{"formula": "4H-silicon carbide", "sg": "P6₃mc", "case": "carbon self-interstitial, 4H polytype, charge +1, spin 1/2, about C1 symmetry, nucleus: C with 4 Si at 1.84 to 1.89 Å, 2.79 Å from the atom with the most spin", "xc": "r2SCAN on HSE06 geometries", "remark": "in a test radical the isotropic part was over 25% off the all-electron value", "isotropic HFCC for ¹³C [MHz]": 23.5, "anisotropic ¹³C HFC A_aniso (A∥ = A_iso + 2A_aniso) [MHz]": 3.80}